| Crystal | Case | Method | Remark | Result |
|---|---|---|---|---|
| Si$_{4}$O$_{5}$N$_{2}$-covered Si(001) | Si atom (bonded to 3 O at 1.63 to 1.64 Å and 1 N at 1.72 Å; bonded to the added O; 2.7 Å into the amorphous Si4O5N2 from the interface) at an N dangling bond (backed by two Si) with O in place of the N (charge 0; 3.6 Å into the amorphous Si4O5N2 from the interface) in a stack | PBEsol ΔSCF on HSE06 geometries | atoms' shifts narrowly missed their lab check; one small model of the interface; the frozen core made Si's shifts 12% too large in test molecules; includes this model's interface dipole | silicon 2p core-electron binding energy relative to its average inside the Si with the defect absent 3.12 eV; initial-state contribution to the Si 2p core-level shift relative to the mean line position inside the defect-free Si 1.33 eV; total minus initial-state Si 2p binding energy shift, both relative to the interior average of the defect-free Si 1.79 eV |
| gas-phase protolysis Rh(C2H4)2Cp + CH3C(O)OH → Rh(CH3C(O)O)(C2H4)2 + CpH | - | ωB97X-D3(BJ) | - | molar reaction entropy Δ$_{r}$S at T = 298 K and p = 1 bar 3.7 J/(mol K); change in zero-point energy on reaction -5.6 kJ mol⁻¹ |
| dissociation of adsorbed AlH(CH$_{3}$)$_{2}$ into adsorbed Al(CH$_{3}$)$_{2}$ and H on the F-covered, Al-terminated Al$_{3}$Ti(110) surface (15.0 F nm⁻²) | 1.4 nm² cell | r²SCAN+rVV10//rev-vdW-DF2 | the same calculation in rev-vdW-DF2 missed its lab check on clean surfaces' barriers; the layer has a lower arrangement that the search missed; the saddle has no imaginary mode on a rigid slab; the surface itself rearranges; may include a further rebuilding of the surface; any barrier to entering the layer is left out | apparent activation energy relative to the gas-phase reactant -0.83 eV |
| AlN (0001) face with adsorbed fluorine (F/top-layer Al atomic ratio = 0.75) | surface Al atom (bonded to 3 N, and to Cl of the adsorbate; 1.8 Å below the adsorbate-free surface's top heavy atom) beside intact adsorbed SiMe3Cl, coverage 1.00 per nm² | HSE06 ΔSCF on r²SCAN+rVV10 geometries | its lab check passed, but had no case like this; the slab has an unscreened polarization field; the slab's own field lowers the top's lines by roughly 0.55 eV against the substrate's; at best metastable, as a reacted form is lower; a bond of the surface opens | ΔBE(Al 2p3/2) vs. the substrate peak 0.48 eV |
| neutral complex [VOF(OH)(H$_{2}$O)$_{3}$] in water | octahedral, doublet | B3LYP-D4/C-PCM with 12 explicit outer waters | a structure keeps a stray imaginary mode | mean bond length ⟨V–F⟩ 1.968 Å; average V–O(oxo) bond length 1.601 Å; mean vanadium–oxygen distance for coordinated OH⁻ 1.938 Å; mean V–O(H2O) bond length 2.154 Å; number of solute–H···OH₂ hydrogen bonds to the outer waters 7; total number of HBs accepted from the outer solvating waters 4 |
| zircon (ZrSiO$_{4}$) | vacancy–lanthanum defect pair (V$_\text{O}$–La$_\text{Zr}$), in its lowest form at each charge | HSE06 hybrid DFT | not checked against measurements | lowest principal value of the elastic dipole tensor for q = +1, E$_{F}$ = E$_{VBM}$ (positive = expansive) 15.8 eV; intermediate principal component of the defect elastic dipole in charge state +1, Fermi energy at the valence-band maximum, positive for a defect that expands the host 16.8 eV; P$_{max}$(q = +1, E$_{F}$ = E$_{VBM}$), largest eigenvalue of the elastic dipole tensor (positive = expansion) 29.6 eV |
| (101) facet of SiO$_{2}$ in the α-cristobalite phase capped with 4.9 F per nm² | N atom (bonded to 2 H and N) of intact adsorbed N2H4, coverage 0.61 per nm² | PBEsol ΔSCF on r²SCAN+rVV10 geometries | its lab check passed, but had no case like this | binding energy E$_{b}$ of the nitrogen 1s level with respect to the vacuum level of the surface without adsorbates (calibrated to one measured line) 407.13 eV |
| Co(CH$_{2}$CHCH$_{2}$)(CO)$_{3}$* → Co(CO)$_{3}$* + CH$_{2}$CHCH$_{2}$* on the (100) face of CoSi, Co/Si-terminated, with 2.6 CH$_{2}$CHCH$_{2}$ nm⁻² preadsorbed | 1.56 nm² cell | rev-vdW-DF2 | this method missed its lab check on clean surfaces' barriers | forward activation barrier from the adsorbed reactant 1.18 eV; difference in gas-referenced transition-state energy between the covered and clean surfaces (covered − clean) 0.46 eV |
| adsorbate-free Ir(111) | surface Ir atom (bonded to 9 Ir, and to N of the adsorbate; 0.2 Å above the adsorbate-free surface's top heavy atom; one of 2 alike) beside intact adsorbed HfCp(NMe2)3, coverage 0.98 per nm² | r²SCAN ΔSCF on r²SCAN+rVV10 geometries | its lab check passed, but had no case like this; partly dissociated, with a bond stretched by over 18% | Ir 4f7/2 BE (vs. E$_{F}$, one-point calibration to experiment) 60.67 eV; ΔBE(Ir 4f7/2) vs. the substrate peak -0.13 eV; initial-state Ir 4f7/2 chemical shift referenced to the substrate signal -0.24 eV; final-state (screening) contribution to the Ir 4f7/2 binding energy shift from the substrate line 0.11 eV |
| an extra Ir atom in hydrogenated amorphous silicon carbonitride (SiCN:H) with 21% H | charge +1, mean over cells | r2SCAN meta-GGA | not checked against measurements; the glass is a bond-switching model; a saddle is unconfirmed; the guest binds to a flaw of the glass in some cells; a lower path may be missing | energy barrier to migrate 10 Å from the most stable site 5.93 eV |
| amorphous ternary oxide containing indium and zinc in a mole ratio of 1 to 2 | Zn atom (bonded to 3 O; to 4 O without the defect; 1.63 Å from the defect) at an O vacancy (charge 0; the missing O was bonded to 4 Zn; nearest metals Zn at 1.4 Å, Zn at 1.6 Å, Zn at 1.7 Å, Zn at 2.3 Å and Zn at 3.1 Å) | r2SCAN meta-GGA | such values missed their lab check; a learned potential made the glass | ⁶⁷Zn NQCC (C_Q) -14.2 MHz; asymmetry parameter η of the electric field gradient tensor 0.56 |
| antipolar o-Hf$_{0.5}$Zr$_{0.5}$O$_{2}$ (Pbca) with 3.12% Sr cation substitution compensated by 1.56% vacancies on the O sublattice | clamped to the polar phase's (111) plane at -3% biaxial strain, in its own lowest orientation, one quasi-random Zr16Hf15SrO63 cell | GGA-PBEsol | not checked against measurements | ΔE relative to the polar Pca2_1 film -26.1 meV per formula unit |
| amorphous ternary oxide containing gallium and zinc in a mole ratio of 1 to 5 | O atom (bonded to 4 Zn; 3.40 Å from the defect) at interstitial H (charge +1; as a hydroxyl; nearest metals Zn at 2.4 Å, Zn at 2.6 Å, Zn at 3.1 Å, Ga at 3.1 Å and Zn at 3.1 Å) | r2SCAN meta-GGA | not checked against measurements; a learned potential made the glass; without the cell's charged background, about 0.2 eV higher per unit of positive charge; with the core hole its sign may differ | O 1s XPS binding energy shift (initial-state approximation) referenced to the mean of all O sites in the defect-free film 0.48 eV; initial-state contribution to the O 1s binding energy shift, referenced to the same atom with no defect present 0.12 eV |
| C-type yttria | oxygen–silicon defect pair (O$_\text{i}$–Si$_\text{Y}$), charge -1, C1 symmetry, local vibrational mode: the 2nd highest of 5 found about its light atoms | r2SCAN meta-GGA | its lab check passed, but had no case like this | change in harmonic wavenumber when the defect's silicon-28 atom is replaced by silicon-30 -12.6 cm-1 |
| H-covered Si$_{0.5}$Ge$_{0.5}$(100) surface (2×1, 1 H on each dimer atom) | etch step H2O2(g) → H2O (near the surface, with no covalent bond to it) + O (on the site's neighbour Ge and a further Ge), with the surface's Ge-Ge parted (the first reaction of H2O2 near the Si-Ge back bond of (*Ge)(*GeH)(*Si)SiH), near the site: one Ge that starts bonded to Si at 2.40, Ge at 2.43, Ge at 2.45 and Ge at 2.45 Å, 1.22 nm² cell | HSE06-D3(BJ)//r²SCAN+rVV10 | a structure isn't fully relaxed; its electronic state is in doubt; its k-points omit Γ, so the gap may be too wide; one random arrangement of the alloy | theoretical electronic band gap of the product-adsorbed thin slab, with surface states included 0.40 eV |
| rutile TiO2 with 2 W for Ti and 1 Ti vacancy in 16 formula units | lowest arrangement found, stress-free, space group Fmmm, the ideal rutile cell's axes a ≤ b | r²SCAN+rVV10 | not checked against measurements | lattice parameter a 4.608 Å; b lattice parameter 4.608 Å; lattice constant c 2.944 Å; V$_{cell}$/Z 31.26 Å³; maximum deviation from 90° of the angles between lattice vectors 0.4 degrees |